formula & symmetry & method & Re(ε) at 633 nm & imaginary dielectric function ε$_2$(633 nm) \\
\hline
Pd8BiTe2 & C2/m & r²SCAN & -4.9 & 18 \\
Y$_2$NS & R$\bar{3}$m, #166 & r²SCAN & -2.4 & 3.5 \\
ZrAgAl intermetallic & Pnma, #62 & r²SCAN & -2.2 & 18 \\
Mg$_5$Rh$_2$AgIn$_2$ intermetallic & P4/mbm, #127 & r²SCAN & -13 & 19 \\